Calculated properties

At the r²SCAN+rVV10 level, the etch step (*Ge)(*GeH)2Ge• + SF4(g) → (*Ge)(*GeH)2GeF + SF3(g) (the dangling bond taking F from SF4) on H-terminated Ge(110) (one H per surface Ge atom) (lateral cell size: 1.36 nm²) (remark: not checked against measurements; a structure isn't fully relaxed) shows a ΣE(isolated products) − ΣE(isolated reactants) of -0.80 eV and an E_des of the gaseous product of 0.31 eV.
At the PBEsol level, the band of the symmetric C-H stretch of CH3 bonded to O (the higher in wavenumber of 2 such; one mode per cell) at the reacting site after the step O-H* + O-Hf(OMe)3* → (O)2Hf(OMe)2* + MeOH (earlier: Hf(OMe)4 monomer binds at O-H and loses OMe as MeOH) on SiO2 (amorphous, surface OH: 4.1 nm⁻²) (slab model with a cell area of 1.5 nm²) (remark: not checked against measurements; one small patch, and a learned potential made the glass; the product may have lower forms) shows an IR band intensity per simulation cell (electric field along the surface normal) of 49 km/mol.